Formula & Symmetry & System & Functional & Remark & Cell volume per atom [Å³ per atom] \\
\hline
nickel bismuth tin antimonide (Ni4BiSn2Sb) & I4/mmm, No. 139 & - & DFT-PBEsol & - & 18 \\
lanthanum rhodium iron arsenide (La2Rh4FeAs3) & P-4m2, No. 115 & - & hybrid DFT (HSE06) & - & 18 \\
intermetallic Ni2Ir4GaAl & P4/mmm, No. 123 & - & r²SCAN+rVV10 & doubtful & 13 \\
BBr3 & P63/m & at 8 GPa & rev-vdW-DF2 & - & 21 \\
niobium molybdenum tungsten selenide (Nb2MoWSe10) & P-4m2, No. 115 & - & DFT-PBEsol & - & 28 \\
NbMo2Ge2Si4 & Fmm2, No. 42 & - & DFT-PBEsol & - & 14 \\
intermetallic Nb7Cr & I4/mmm, No. 139 & - & DFT-PBEsol & - & 17 \\
intermetallic TiBi & Pm-3m, No. 221 & - & MACE-MPA-0 (machine-learned potential) & - & 22 \\